Computed values

O$_{4}$SeTe in Pmc2$_{1}$, no. 26
functional: RS-DDH
onset of strong absorption (10 per μm): 5.721 eV
reflectance at 589 nm: 11.84 %
refractive index at 589 nm: 2.050
extinction coefficient at 589 nm: 0.000
refractive index at 193 nm: 2.873
extinction coefficient at 193 nm: 1.071

Cu$_{3}$LiTe$_{4}$Ti in P-43m, no. 215
functional: PBEsol0
onset of strong absorption (10 per μm): 2.993 eV
reflectance at 589 nm: 24.91 %
refractive index at 589 nm: 2.993
extinction coefficient at 589 nm: 0.000
refractive index at 193 nm: 1.874
extinction coefficient at 193 nm: 1.940

AgH$_{4}$K$_{3}$ in Imm2, no. 44
functional: M05
onset of strong absorption (10 per μm): 4.375 eV
reflectance at 589 nm: 8.619 %
refractive index at 589 nm: 1.831
extinction coefficient at 589 nm: 0.000
refractive index at 193 nm: 1.587
extinction coefficient at 193 nm: 1.082

β-magnesium molybdate in C2/m, no. 12, lead incorporated on the molybdenum sublattice (Pb$_{\mathrm{Mo}}$) (site 1 of 2), 1 in every 4 substituted
functional: HLE17
onset of strong absorption (10 per μm): 3.746 eV
reflectance at 589 nm: 13.26 %
refractive index at 589 nm: 2.145
extinction coefficient at 589 nm: 0.015
refractive index at 193 nm: 1.879
extinction coefficient at 193 nm: 0.756

rutile germanium(IV) oxide
functional: PBEsol
onset of strong absorption (10 per μm): 4.196 eV
reflectance at 589 nm: 14.11 %
refractive index at 589 nm: 2.204
extinction coefficient at 589 nm: 0.006
refractive index at 193 nm: 2.334
extinction coefficient at 193 nm: 0.521
observed: refractive index 2.05 (tetragonal, rutile)

Ag$_{4}$CaGe$_{2}$S$_{8}$Sr in P222, no. 16
functional: HSE06
onset of strong absorption (10 per μm): 3.570 eV
reflectance at 589 nm: 18.17 %
refractive index at 589 nm: 2.486
extinction coefficient at 589 nm: 0.005
refractive index at 193 nm: 2.566
extinction coefficient at 193 nm: 1.429

CdF$_{4}$H$_{2}$ in Fddd, no. 70
functional: HSE06
onset of strong absorption (10 per μm): 8.047 eV
reflectance at 589 nm: 2.599 %
refractive index at 589 nm: 1.384
extinction coefficient at 589 nm: 0.000
refractive index at 193 nm: 1.477
extinction coefficient at 193 nm: 0.000

Ge$_{2}$O$_{3}$ in R-3, no. 148
functional: r2SCAN+rVV10
onset of strong absorption (10 per μm): 3.877 eV
reflectance at 589 nm: 13.16 %
refractive index at 589 nm: 2.139
extinction coefficient at 589 nm: 0.000
refractive index at 193 nm: 1.920
extinction coefficient at 193 nm: 0.913

Ag$_{2}$O$_{6}$TeZn$_{2}$ in C2/m, no. 12
functional: EV93
onset of strong absorption (10 per μm): 3.647 eV
reflectance at 589 nm: 13.42 %
refractive index at 589 nm: 2.156
extinction coefficient at 589 nm: 0.024
refractive index at 193 nm: 1.762
extinction coefficient at 193 nm: 0.916

beta-MoSi2 in P6222
functional: rSCAN
onset of strong absorption (10 per μm): 1.306 eV
reflectance at 589 nm: 54.73 %
refractive index at 589 nm: 5.337
extinction coefficient at 589 nm: 2.645
refractive index at 193 nm: 2.528
extinction coefficient at 193 nm: 3.681
observed: MoSi2 (I4/mmm): refractive index 4.732 (along c)

Sn2TeSeO10 in C2
functional: HSE06
onset of strong absorption (10 per μm): 4.664 eV
reflectance at 589 nm: 7.878 %
refractive index at 589 nm: 1.780
extinction coefficient at 589 nm: 0.000
refractive index at 193 nm: 1.824
extinction coefficient at 193 nm: 0.420

HfO$_{8}$Zr$_{3}$ in I-42m, no. 121
functional: AK13
onset of strong absorption (10 per μm): 5.036 eV
reflectance at 589 nm: 14.71 %
refractive index at 589 nm: 2.244
extinction coefficient at 589 nm: 0.000
refractive index at 193 nm: 2.928
extinction coefficient at 193 nm: 0.926

tetragonal rutile tin(IV) oxide
functional: LDA
onset of strong absorption (10 per μm): 3.761 eV
reflectance at 589 nm: 14.88 %
refractive index at 589 nm: 2.255
extinction coefficient at 589 nm: 0.044
refractive index at 193 nm: 2.416
extinction coefficient at 193 nm: 0.674
observed: refractive index 1.996 (tetragonal, at 589 nm)

orthorhombic perovskite bismuth indate in Pna2$_{1}$, no. 33
functional: TPSSh
onset of strong absorption (10 per μm): 3.977 eV
reflectance at 589 nm: 16.68 %
refractive index at 589 nm: 2.381
extinction coefficient at 589 nm: 0.000
refractive index at 193 nm: 2.213
extinction coefficient at 193 nm: 1.496

Ag$_{2}$CaGeS$_{4}$ in I222, no. 23
functional: evGW0@r2SCAN
onset of strong absorption (10 per μm): 3.483 eV
reflectance at 589 nm: 19.78 %
refractive index at 589 nm: 2.602
extinction coefficient at 589 nm: 0.011
refractive index at 193 nm: 2.587
extinction coefficient at 193 nm: 1.523

CsCuNa$_{2}$O$_{2}$ in Fmmm, no. 69
functional: HSE06
onset of strong absorption (10 per μm): 4.105 eV
reflectance at 589 nm: 9.006 %
refractive index at 589 nm: 1.857
extinction coefficient at 589 nm: 0.000
refractive index at 193 nm: 1.881
extinction coefficient at 193 nm: 1.094

HfIn$_{4}$O$_{12}$Sn$_{2}$ in P1, no. 1
functional: MVS
onset of strong absorption (10 per μm): 4.373 eV
reflectance at 589 nm: 11.41 %
refractive index at 589 nm: 2.020
extinction coefficient at 589 nm: 0.000
refractive index at 193 nm: 2.216
extinction coefficient at 193 nm: 0.532

CdHfO$_{5}$Ti in Cmc2$_{1}$, no. 36
functional: PBEsol
onset of strong absorption (10 per μm): 3.334 eV
reflectance at 589 nm: 16.82 %
refractive index at 589 nm: 2.390
extinction coefficient at 589 nm: 0.000
refractive index at 193 nm: 2.195
extinction coefficient at 193 nm: 1.370

LaLuN$_{4}$O$_{2}$Ta$_{2}$ in Fmm2, no. 42
functional: r2SCAN
onset of strong absorption (10 per μm): 2.075 eV
reflectance at 589 nm: 32.71 %
refractive index at 589 nm: 3.597
extinction coefficient at 589 nm: 0.501
refractive index at 193 nm: 2.201
extinction coefficient at 193 nm: 1.277

Al$_{5}$Ga$_{3}$Ge$_{4}$O$_{20}$ in P1, no. 1
functional: r2SCAN
remark: doubtful
onset of strong absorption (10 per μm): 5.659 eV

FMgNaO$_{4}$S in C2/c, no. 15, neutral antisite magnesium on the sulfur sublattice (Mg$_{\mathrm{S}}$), cell size N$_{atoms}$ = 32
functional: PBEsol
onset of strong absorption (10 per μm): 7.374 eV
reflectance at 589 nm: 3.530 %
refractive index at 589 nm: 1.427
extinction coefficient at 589 nm: 0.163
refractive index at 193 nm: 1.758
extinction coefficient at 193 nm: 0.106

zinc orthosilicate in I-42d, no. 122
functional: PBEsol
onset of strong absorption (10 per μm): 4.365 eV
reflectance at 589 nm: 9.975 %
refractive index at 589 nm: 1.923
extinction coefficient at 589 nm: 0.000
refractive index at 193 nm: 2.090
extinction coefficient at 193 nm: 0.381
observed: Zn2SiO4 (willemite, R-3): refractive index 1.691 (at 589 nm)

Ag$_{3}$Al$_{2}$O$_{6}$Sc in C2/m, no. 12
functional: HSE06
onset of strong absorption (10 per μm): 4.131 eV
reflectance at 589 nm: 15.22 %
refractive index at 589 nm: 2.279
extinction coefficient at 589 nm: 0.000
refractive index at 193 nm: 1.774
extinction coefficient at 193 nm: 1.519

Al5GaAsP5 in R3
functional: HSE06
onset of strong absorption (10 per μm): 3.821 eV
reflectance at 589 nm: 24.70 %
refractive index at 589 nm: 2.976
extinction coefficient at 589 nm: 0.000
refractive index at 193 nm: 2.038
extinction coefficient at 193 nm: 3.017

BaClN$_{3}$ in P2$_{1}$/m, no. 11
functional: PBEsol
onset of strong absorption (10 per μm): 4.428 eV
reflectance at 589 nm: 12.70 %
refractive index at 589 nm: 2.107
extinction coefficient at 589 nm: 0.000
refractive index at 193 nm: 1.673
extinction coefficient at 193 nm: 0.543

LiNbO3-type magnesium titanium trioxide in R3c, no. 161, cadmium incorporated on the titanium sublattice (Cd$_{\mathrm{Ti}}$), 1 in every 8 substituted
functional: optPBE-vdW
onset of strong absorption (10 per μm): 0.536 eV
reflectance at 589 nm: 12.31 %
refractive index at 589 nm: 2.077
extinction coefficient at 589 nm: 0.080
refractive index at 193 nm: 2.275
extinction coefficient at 193 nm: 1.326

M'-yttrium orthotantalate
functional: CAM-B3LYP
onset of strong absorption (10 per μm): 9.456 eV
reflectance at 589 nm: 8.984 %
refractive index at 589 nm: 1.856
extinction coefficient at 589 nm: 0.000
refractive index at 193 nm: 2.023
extinction coefficient at 193 nm: 0.000

Cu2HgSiSe2Te2 in Aem2
functional: mBJ
onset of strong absorption (10 per μm): 1.594 eV
reflectance at 589 nm: 33.83 %
refractive index at 589 nm: 3.195
extinction coefficient at 589 nm: 1.310
refractive index at 193 nm: 2.103
extinction coefficient at 193 nm: 1.807

BaO$_{8}$Sn$_{3}$Sr in Cm, no. 8
functional: PBEsol
onset of strong absorption (10 per μm): 3.857 eV
reflectance at 589 nm: 12.31 %
refractive index at 589 nm: 2.081
extinction coefficient at 589 nm: 0.000
refractive index at 193 nm: 2.338
extinction coefficient at 193 nm: 0.689

Be$_{2}$Hg$_{3}$Te$_{10}$Zn$_{5}$ in Pm, no. 6
functional: r2SCAN
onset of strong absorption (10 per μm): 2.212 eV
reflectance at 589 nm: 31.14 %
refractive index at 589 nm: 3.470
extinction coefficient at 589 nm: 0.421
refractive index at 193 nm: 1.613
extinction coefficient at 193 nm: 2.394

Al$_{5}$As$_{6}$Ga in P-4m2, no. 115
functional: r2SCAN
onset of strong absorption (10 per μm): 3.043 eV
reflectance at 589 nm: 28.87 %
refractive index at 589 nm: 3.322
extinction coefficient at 589 nm: 0.009
refractive index at 193 nm: 1.332
extinction coefficient at 193 nm: 2.748

Ba2Sr2PbGeS8 in Pm
functional: PBEsol
onset of strong absorption (10 per μm): 2.613 eV
reflectance at 589 nm: 22.04 %
refractive index at 589 nm: 2.750
extinction coefficient at 589 nm: 0.216
refractive index at 193 nm: 2.109
extinction coefficient at 193 nm: 2.066